DFT results

With r²SCAN+rVV10, we obtain for Ag2ScAlTe4 (I-4) an E_hull of 100 meV/atom, a cohesive energy of the solid of 3.60 eV atom⁻¹, a mass density of 5.20 g/cc and a SOC-corrected formation energy of -0.556 eV atom⁻¹.
With r²SCAN+rVV10, we obtain for NbOI2Br (C2) a b-axis hole effective mass of 0.90 m0, a hole effective mass at 12° from the c* axis of 3.1 m0 and a hole effective mass at 12 degrees from the crystallographic a direction of 24 m0.
Calculations on sodium tetrafluoroscandate (P3_1, #144) with HSE06 yield a theoretical smallest direct gap of 8.85 eV and a theoretical electronic band gap E_g with SOC included of 8.82 eV.
With r2SCAN, we obtain for CuLiK2F6 (Fm-3m, #225) an energy separation to the next valence band of the same spin of 0.15 eV.
Calculations on WAmFeNaO6 (P2_1, #4) with r²SCAN+U yield an electric field gradient V_zz at W of -10.6 ×10²¹ V/m² and a quadrupole asymmetry parameter for tungsten of 0.08.
Calculations on In3CuY4 (P4/mmm, #123) with r2SCAN yield a plasma frequency of 3.31 eV, an rms band velocity at the Fermi level of 4.15 ×10⁵ m/s, a ρ·λ of 21.0 ×10⁻¹⁶ Ω m², a smallest principal plasma frequency of 2.47 eV, a plasma frequency along the direction where it is highest of 3.66 eV and an electrical resistivity times electron mean free path (ρ·λ) for transport along the best axis of 18.0 ×10⁻¹⁶ Ω m².
Calculations on ScAgSe2 (P2_12_12_1, #19) with r2SCAN yield an electron effective mass along the a axis of 0.57 m0, an electron effective mass along c of 4.3 m0 and an electron effective mass m_e* along the b direction of 5.3 m0.
With r2SCAN, we obtain for Cu2Ni3La (Cmmm, #65) a C44 of 68.4 GPa, a C55 of 49.2 GPa and a C66 of 48.0 GPa.